Formula; System; Functional; Remark; ETS − EIS, with the reactants adsorbed separately as the initial state [eV]
reaction RhCl(CO)₂* + O* → RhCl(CO)* + CO₂* on the Rh(111) surface; -; RPBE//rev-vdW-DF2; "the saddle is only one stage's, and another may be higher; a lower path, on which other bonds change too, may exist; DFT didn't follow the whole path"; 1.54
CoCl_ads + H_ads -> Co_ads + HCl_ads on CoSi₂(111) (Si-terminated); -; r²SCAN+rVV10//rev-vdW-DF2; the same calculation in rev-vdW-DF2 missed its lab check; 1.34
the reaction Ni(Me-amd)* + H* → Ni* + HMe-amd* on Ni(111); HMe-amd: N,N'-dimethylacetamidine, Me-amd: N,N'-dimethylacetamidinate; RPBE//rev-vdW-DF2; -; 1.15
the reaction SiH4* + Cl* → SiH3* + HCl* on Si-terminated Mo3Si(110); -; r²SCAN+rVV10//rev-vdW-DF2; the same calculation in rev-vdW-DF2 missed its lab check; 1.44
surface reaction Mo(CO)₆(ads) + O(ads) → Mo(CO)₅(ads) + CO₂(ads) on Mo(110) bearing 9.1 preadsorbed O per nm²; A = 1.75 nm²; RPBE//rev-vdW-DF2; "the barrier may be too high, as the path starts above the reactants' lowest state; the saddle has no imaginary mode on a rigid slab"; 2.69
the reaction CHCHCHCCH* + O* → CHCCHCHC* + OH* on Ru(10-11); -; optB88-vdW//rev-vdW-DF2; the same calculation in rev-vdW-DF2 missed its lab check; 1.17
reaction Sc(MeCp)2* + H* → Sc(MeCp)* + MeCpH* on Al/Sc-terminated Al3Sc(111); MeCpH: 1-methylcyclopentadiene; rev-vdW-DF2; "this method missed its lab check; the surface itself rearranges; only an estimate, as no saddle converged"; 1.50
H₂O(ad) + O(ad) → 2 OH(ad) on NbSi₂(101̄2) (Si termination); -; optB88-vdW//rev-vdW-DF2; "the same calculation in rev-vdW-DF2 missed its lab check; the surface itself rearranges"; 0.20